First-principles data

## HfGeN2O (Cm), N-site S (next to 2 Ge and 1 Hf), substitution level 1/14
PBEsol results
lattice parameter along the a axis: 11.39 Å
unit-cell parameter b: 3.318 Å
c: 5.376 Å
mean dopant-site bond length (CN = 3): 2.380 Å
relative variation of the volume per atom: 2.376 %

## ordered IrAsTe0.75Se0.25 (R3)
r2SCAN results
mean atomic volume: 19 Å3/atom

## CaNi4Sb2 (P42/mnm), (100) surface, 3.8 Å film
r2SCAN results
surface energy: 1.2 J/m^2

## Na3Tl2Br5 (C2/m)
PET-MAD-S 1.6 (machine-learned potential) results
remark: without LO-TO splitting
highest Γ-point phonon frequency: 198 1/cm